Calculated properties

formula  space group  system  theory  remark  result  expt.
TeAsI  P21/m  -  rMS-RPBEl  doubtful: it includes the strain energy of another functional's geometry  heat of formation -0.09 eV/atom  -
Ir5W4Mg  P4/mmm  (110)-oriented surface, 7.9 Å film  PBEsol  -  γ_surf 3.40 J/m²  -
1T-PdSe2  P-3m1  Ni substituting for Pd, 1 in 9  HSE06  doubtful: it includes the strain energy of another functional's geometry  ΔE_sub 0.08 eV  -
zincblende aluminium nitride  -  -  HSE06+BSE  -  index of refraction at 589 nm (excitons included) 2.209  AlN (wurtzite, P63mc): refractive index = 2.15 (300 K, infrared)
niobium(IV) telluride  P-6m2  2D sheet, 2 layers  HSEsol  -  theoretical band-gap energy 0.00 eV  bulk NbTe2 (phase not stated): band gap = 0 eV (metallic, no gap)
TaSr2N3  C2/c  -  SevenNet-l3i5 (machine-learned potential)  -  heat of formation -1.18 eV/atom  -
barium indium oxide  C2/c  neutral In vacancy defect, 36-atom cell, from the pure elements  PET-OMat-S (machine-learned potential)  -  ΔEf 6.13 eV  -
Hg6As3PCl4  P1  -  PET-OMat-S (machine-learned potential)  doubtful: it includes the strain energy of another functional's geometry  ΔE_mix vs. P-1 Hg3As2Cl2 and P-1 Hg3P2Cl2 2.243 meV per atom  -
Co3Cs2S4  C2/m  -  r2SCANh  -  theoretical largest energy gap near the Fermi level 1.662 eV; theoretical E_LUMO − E_HOMO 1.662 eV; largest on-site spin moment 2.580 μ_B  -
Li8TeS3  Pm-3m  -  PET-OMat-S (machine-learned potential)  -  bulk modulus B0 33 GPa  -
Mg7Sn  I4/mmm  -  MACE-MPA-0 (machine-learned potential)  -  Voigt–Reuss–Hill shear modulus 15.73 GPa; aggregate Young's modulus Y (VRH) 41.58 GPa; elastic stiffness constant C11 55.26 GPa; elastic stiffness constant C12 30.43 GPa; elastic stiffness constant C13 30.66 GPa; elastic stiffness constant C33 56.45 GPa  -
thortveitite-type indium pyrosilicate  -  Ru dopant on an In site, 1 in 6  r2SCAN  -  net spin magnetization integrated over the cell 1 μ_B; largest on-site spin moment 0.718 μ_B  -
MgZrTiO5  Cmc21  -  Hartree-Fock  -  theoretical largest energy gap near the Fermi level 14.29 eV; theoretical E_LUMO − E_HOMO 14.29 eV  -
Mn2Co2Ni2Au2N  Fmmm  -  OFR2  -  magnetic moment 1.12 Bohr magnetons per atom  -
VNb3O10  P1  -  r2SCAN  -  V–neighbour distance averaged over the 6 closest atoms 1.922 Å  -
PdCo4Fe5  P4/m  (101)-oriented surface, 10.4 Å film  PBEsol  -  D(E) averaged from about 0.2 eV below to about 0.2 eV above EF 0.822 states/eV per atom; largest on-site spin moment 2.997 μ_B  -
NbScP  Pnma  -  PET-OMat-S (machine-learned potential)  without LO-TO splitting  ω_max(Γ) 372 cm^-1  -
Ge3Si11C2  P1  -  r2SCAN  -  length of lattice vector a 3.654 Å; b-axis lattice constant 6.386 Å; unit-cell edge length c 12.71 Å  -
diiron silicide  P-3m1  -  PBEsol+DMFT  -  highest long-lived on-site d-electron moment in the paramagnetic (PM) phase 2.317 μ_B; largest instantaneous d-electron local moment 2.585 μ_B  -
Co2Ir4MoTa  Pm  -  HSE06  -  D(E) averaged from about 0.4 eV below to about 0.4 eV above EF 0.475 states/eV per atom; ΔE_mix vs. Ama2 TaIr2Co and Ama2 MoIr2Co -3.594 meV per atom  -
RhKTe2  P-3m1  -  r2SCAN  -  me* 0.28 m0  -
GaAl6P6As  R3m  neutral Ga-on-Al antisite (site 5 of 6), 42-atom cell, from the pure elements  PBEsol  -  ΔEf 0.35 eV  -
gadolinium orthoaluminate perovskite  Pnma  -  AM05+U+SOC  doubtful  largest on-site spin moment 6.824 μ_B; maximum absolute m_orb over all atomic sites 0.009 μ_B  ordered moment = 6.1 μB (for Gd, below 0.83 of the Néel temperature, neutron diffraction)
Ta4Rh5  I4/mmm  -  HSE06  -  theoretical band-gap energy 0.00 eV  -